Calculated properties

[PBEsol ΔSCF on r2SCAN+rVV10 geometries] Si(100)-(2×1) with two F atoms per dimer, one at each end, C atom (in C2H6In; bonded to 3 H and In; one of 2 alike) of reacted InMe3 (split into C2H6FIn (with F from the slab, with no bond to the surface) and CH3 (on Si)), at a coverage of 0.85/nm² (remark: its lab check passed, but had no case like this; other products may be lower): C 1s core ionization energy (relative to the vacuum level of the surface with no adsorbate, calibrated using one experimental peak) = 289.83 eV
[DFT-r2SCAN] low-density a-InGaZnO4 model with ρ = 4.75 g·cm⁻³, O atom (neighbours Ga at 1.82 Å (which has 4 O), In at 2.09 Å (4 O), In at 2.13 Å (3 O); 3.35 Å from the defect) at an O vacancy holding one H (charge -1; as H on metal; the missing O was bonded to 1 In, 1 Ga and 1 Zn; nearest metals In at 2.0 Å, Zn at 2.0 Å, Ga at 2.0 Å, Ga at 3.0 Å and Zn at 3.7 Å) (remark: not checked against measurements; a learned potential made the glass; it may ionize in a larger cell; metals trap two of the electrons, and in HSE06 such forms are almost never as stable as charge +1; without the cell's charged background, about 0.2 eV higher per unit of positive charge; with the core hole its sign may differ): ΔE_B(O 1s, initial state) with respect to the pristine-film O average = -0.47 eV, initial-state O 1s core-level binding energy shift relative to the same atom in the defect-free structure = -0.56 eV